HSE06+D3 predicts that ScInP2S6 (P21) has a calculated direct band gap of 1.69 eV and a mass density of 3.30 g/cm³. Our DFT code (PBE, 216 sites) and PyCCE gives NV⁻ in 3C-SiC, 1.1% ¹³C and 4.7% ²⁹Si a nuclear memory count per defect centre of 0.684, an inhomogeneous spin coherence time of 0.570 µs and a spin-echo coherence time of 1.39 ms. VASP and PySCF (embedded CASSCF) gives K2NaScF6:Cr³⁺ a ²E level of 2.444 eV, an E_Stokes(⁴T_2) of 0.322 eV and an emission energy of 1.481 eV. r2SCAN gives SrHg₂F₆ (strontium mercury fluoride) (Immm) a mass density of 7.48 g/cm³, an energy relative to competing phases of 7 meV atom⁻¹ and a cohesive energy (E_coh) of 3.35 eV/atom. r2SCAN predicts that the (210) surface of PdPtSi (palladium platinum silicide) (Pnma) has a WF of 5.18 eV. r²SCAN+rVV10 gives NiFe₂As₂Te₄ (P2₁/c) a net spin moment of 0.00 μB per atom. r²SCAN broken-symmetry total energies predicts that NV⁻ in diamond with side Si at (+1, +1, 0)% strain, 0.56% ¹³C and 10% ²⁹Si has an E_S − E_T of 0.16 eV. r2SCAN predicts that intermetallic SmScPd (P-62m) (remark: 4f moments left out) has a net spin moment of 0.15 μB per atom. r²SCAN+rVV10 gives Na2PbF6 (P-31m) a net spin moment of 0.00 μB per atom. BEEF-vdW gives Pd₆Si₂P (P-6) a mass density of 9.08 g/cm³ and a density of states at the Fermi level of 0.21 per eV per atom. Our DFT code (PBEsol) predicts that Si: silicon with 1 C, 1 O and 1 H added, in charge state −1, structure 56c42f has an E_rel (start = 0) of -1.83 eV. r2SCAN gives Pb₂BiF₇ (lead bismuth fluoride) (Imm2) a mean atomic volume of 15.5 Å^3/atom. r2SCAN predicts that ErHS (P4/nmm) has a mean atomic volume of 14.8 Å^3/atom. VASP and PySCF (embedded CASSCF) gives Cr³⁺-doped Rb₂NaInF₆ a ⁴T_2 absorption band maximum of 1.721 eV, an E_Stokes(⁴T_2) of 0.336 eV and an emission energy of 1.385 eV. PBE gives CsCl-type RuSi a mass density of 8.47 g/cm³, an energy relative to competing phases of 7 meV atom⁻¹, a cohesive energy (E_coh) of 6.29 eV/atom and a density of states at the Fermi level of 0.14 per eV per atom. In the lab, RuSi (Pm-3m) shows a density of 8.5 g/cm³ (β, B2). Our DFT code (r²SCAN) gives Al-doped 4H-SiC (10^20.2 cm⁻³) grown at 2000 °C with an anion share of 1 a log10 of the p-type carrier density in 1/cm³ of 19.77, a log10(compensating charge concentration [cm^-3]) of 15.68 and a supersaturation (μ − μ_sat) of -0.281 eV. PBE predicts that intermetallic LaPt₃Be₂ (P6/mmm) has a mass density of 12.96 g/cm³, an energy relative to competing phases of -77 meV atom⁻¹, a cohesive energy (E_coh) of 5.67 eV/atom and a density of states at the Fermi level of 0.34 per eV per atom. r2SCAN predicts that intermetallic YAuPb(110) (F-43m) has a WF of 3.87 eV. r²SCAN+rVV10 gives TiRhAs (titanium rhodium arsenide) (Pnma) a heat of formation of -0.98 eV/atom. r²SCAN+rVV10 gives ordered YOBr₀.₅Cl₀.₅ (R3m) a STH binding energy of 0.39 eV and a depth of the in-gap state of the self-trapped hole of 1.44 eV. r2SCAN predicts that Rb₂Li₃InS₄ (rubidium lithium indium sulfide) (Ibam) has a mean atomic volume of 23.5 Å^3/atom. r2SCAN gives the (211) surface of BaAl2 (Fd-3m) (remark: perhaps lowered by a distortion) a surface energy per unit area of 0.59 J/m2. G0W0@r²SCAN gives Si(BO₃)Cl (Cc) a calculated electronic energy gap E_g in the G0W0 approximation of 9.88 eV. r2SCAN gives La₂NSe(10-14) (R-3m) a WF of 2.06 eV.